DFT results

Q: What does HSE06 on r2SCAN+rVV10 geometries give for an unsupported 3-cation-layer (001) slab cleaved from ferroelectric o-ZrO2 (Pca21) (polar along c, both faces bare and identified by their as-cleaved polarity) (remark: not checked against measurements; the film left that phase as it relaxed, and what it became depends on the search; the k-mesh can miss a band edge)?
A: The ionisation energy E_I on the P+ side is 8.17 eV, the ionisation energy I of the surface with negative bound charge is 8.18 eV, the electron affinity of the positive polar surface is 2.83 eV, the E_vac − E_CBM at the negative polar face is 2.84 eV and the computed E_g (counting any surface states) is 5.34 eV.

Q: What does HSE06 on r2SCAN+rVV10 geometries give for an unsupported 2-cation-layer (111) slab cleaved from ferroelectric o-Hf0.5Zr0.5O2 (Pca21) (P_s along c, interleaved Hf and Zr atomic layers, each surface carrying 4 H2O and the positive one donating 1 H⁺ to the negative one, counts per 45 Å² cell) (remark: this method missed its lab check; some molecules are loosely bound and turn easily; sensitive to the arrangement of H; the k-mesh can miss a band edge)?
A: The E_vac − E_VBM(bulk) at the positive polar surface is 6.92 eV and the bulk-referenced ionization potential of the negatively polarized surface is 5.86 eV.